Calculations on In₂AlTe₂S₂ [Cm] with HISS yield a volume of 25.1 Å³ per atom.

Calculations on GaAuMgSr [R3m] with rVV10 (remark: doubtful) yield a mean Fermi velocity of 4.361 10⁵ m/s.

Calculations on Au₃Pt₂ [R3̄m] (-2% biaxial strain in the (0001) plane) with DFT (r2SCAN) yield a lattice constant a of 2.784 Å, a lattice constant c of 36.30 Å, a density of 20.06 g/cm³, a mean distance to the nearest neighbour of 2.784 Å, a shortest distance from Au to its first shell of neighbours of 2.784 Å and a longest distance from Au to its first shell of neighbours of 2.962 Å.

Calculations on CaAl2Si2-type Mg₂BaAs₂ with DFT (r2SCAN) yield a calculated smallest direct gap of 2.018 eV.